| compound | space group | case | method | result |
|---|---|---|---|---|
| Al₁₂W₂NbTi | Pmmm | +1.5% uniaxial strain along [100] | PET-OMAD-S (machine-learned potential) | energy relative to the unstrained cell 1.326 meV/atom; uniaxial stress, positive in tension 1.801 GPa |
| Fe5CoRh2 | I4/mmm | -2.25% biaxial strain in the (001) plane | LDA | density of states within about 0.2 eV of the Fermi level 1.012 states/eV per atom; spin polarisation near the Fermi level -37.55 %; largest spin moment on one atom 2.730 μB; energy relative to the unstrained cell 9.309 meV/atom; mean in-plane stress, positive in tension -4.848 GPa |
| Zn₃GeS₂Se₂ | Cmmm | - | HSE06 | density of states within about 0.2 eV of the Fermi level 0.073 states/eV per atom |
| IrCaP | Pmc2₁ | - | PET-OMat-S (machine-learned potential) | volume 19.7 Å³ per atom |
| Ba5Mn5O13 | P4/m | - | PET-OMat-S (machine-learned potential) | shear modulus (Hill average) 57.20 GPa; Young's modulus (Hill average) 144.0 GPa; elastic constant C11 162.1 GPa; elastic constant C12 52.56 GPa; elastic constant C13 75.72 GPa; elastic constant C33 167.6 GPa |
| Rh₅HfY₄ | P4/mmm | +0.5% uniaxial strain along [001] | GGA-PBEsol | volume 18.9 Å³ per atom |
| BaRhSeO6 | P312 | on the lattice of BaRhTeO6 | optPBE-vdW | spin polarisation near the Fermi level -71.74 %; largest spin moment on one atom 0.523 μB |
| Ni3AuSn2 | P6/mmm | P6/mmm order with 67% unlike pairs | vdW-DF-cx | density of states within about 0.4 eV of the Fermi level 0.698 states/eV per atom |
| ZrAg₂Cl₆ | R3̄ | - | HSE06+D3(BJ) | calculated smallest direct gap 4.261 eV |
| LaFAt2 | R3m | - | rev-vdW-DF2 | volume 32.7 Å³ per atom |
| AgLaO₃ | Pm3̄m | - | WC | density of states within about 0.2 eV of the Fermi level 0.173 states/eV per atom |
| MoSc₂S | R3̄m | - | GGA-PBEsol | density of states within about 0.2 eV of the Fermi level 1.221 states/eV per atom; mean Fermi velocity 2.202 10⁵ m/s; spin polarisation near the Fermi level -7.16 %; largest spin moment on one atom 0.355 μB |